Simulation summary

## polar orthorhombic (Pca21) HfO2 with Y on 6.25% of the cation sites and Ta on 6.25% of the cation sites, biaxially strained (0%) (001) film, single Hf28Y2Ta2O64 SQS, coherent polarization reversal by exchange of the polar and nonpolar spacer layers
DFT-LDA results
remark: the same calculation in r2SCAN+rVV10 missed its lab check; real films switch at far lower fields
intrinsic coercive field from max. dE/dP along the path, forward switching: 15.4 MV/cm
intrinsic switching field from the maximum slope of the energy path, backward: 15.6 MV/cm

## polar Pca2₁ Hf0.5Zr0.5O2 containing Eu on 6.25% of cation sites together with compensating O-site vacancies on 1.56% of O sites, unstressed, one Hf15Zr15Eu2O63 SQS, uniform polarization inversion, polar → tetragonal → reversed polar
DFT-LDA results
remark: the same calculation in r2SCAN+rVV10 missed its lab check; the tetragonal structure is distorted; real films switch at far lower fields
intrinsic coercive field from max. dE/dP along the path, forward switching: 9.8 MV/cm
intrinsic switching field from the maximum slope of the energy path, backward: 6.9 MV/cm

## polar Pca2₁ Hf0.75Zr0.25O2 containing Mg on 6.25% of cation sites together with compensating O-site vacancies on 3.12% of O sites, stress-free cell, one SQS of composition Hf23Zr7Mg2O62, uniform +P to -P reversal, polar ↔ spacer layers
DFT-LDA results
remark: the same calculation in r2SCAN+rVV10 missed its lab check; real films switch at far lower fields
intrinsic coercive field from max. dE/dP along the path, forward switching: 10.9 MV/cm
intrinsic switching field from the maximum slope of the energy path, backward: 4.6 MV/cm

## polar Pca2₁ ZrO2 containing Tm on 6.25% of cation sites together with compensating O-site vacancies on 1.56% of O sites, stress-free cell, one SQS of composition Zr30Tm2O63, uniform +P to -P reversal, polar ↔ spacer layers
r2SCAN meta-GGA results
remark: the same calculation in r2SCAN+rVV10 missed its lab check; real films switch at far lower fields
intrinsic coercive field from max. dE/dP along the path, forward switching: 7.0 MV/cm
intrinsic switching field from the maximum slope of the energy path, backward: 6.3 MV/cm

## polar orthorhombic (Pca21) Hf0.5Zr0.5O2 with Ge on 3.12% of the cation sites and Ti on 3.12% of the cation sites, stress-free, one quasi-random Hf15Zr15GeTiO64 cell, uniform polarization reversal with the polar and spacer layers swapping roles
DFT (PBEsol) results
remark: the same calculation in r2SCAN+rVV10 missed its lab check; another path to the same state is lower; real films switch at far lower fields
intrinsic coercive field from max. dE/dP along the path, forward switching: 11.9 MV/cm
intrinsic switching field from the maximum slope of the energy path, backward: 12.2 MV/cm

## wurtzite Al0.75Sc0.25N in which Ca replaces 4.17% of the cations and O replaces 4.17% of the anions, cell relaxed to zero stress, single Al34Sc12Ca2N46O2 SQS, all units switched together via the layered hexagonal phase
r2SCAN+rVV10 results
remark: this method missed its lab check; real films switch at far lower fields
intrinsic coercive field from max. dE/dP along the path, forward switching: 16.4 MV/cm
intrinsic switching field from the maximum slope of the energy path, backward: 15.9 MV/cm

## polar orthorhombic HfO2 (space group 29) with a cation-site Sn fraction of 6.25%, (111) film, 0% biaxial strain, Hf30Sn2O64 SQS cell, homogeneous polarization switching via the tetragonal phase
DFT-LDA results
remark: the same calculation in r2SCAN+rVV10 missed its lab check; real films switch at far lower fields
intrinsic coercive field from max. dE/dP along the path, forward switching: 20.3 MV/cm
intrinsic switching field from the maximum slope of the energy path, backward: 19.7 MV/cm

## polar Pca2₁ Hf0.5Zr0.5O2 containing Be on 3.12% of cation sites together with compensating O-site vacancies on 1.56% of O sites, (111) epitaxial film, biaxial strain of +2%, alloy modelled by one Zr16Hf15BeO63 SQS, spatially uniform switching by oxygen transit through the metal planes, via Pbcm
DFT (PBEsol) results
remark: the same calculation in r2SCAN+rVV10 missed its lab check; real films switch at far lower fields
intrinsic coercive field from max. dE/dP along the path, forward switching: 15.4 MV/cm
intrinsic switching field from the maximum slope of the energy path, backward: 14.9 MV/cm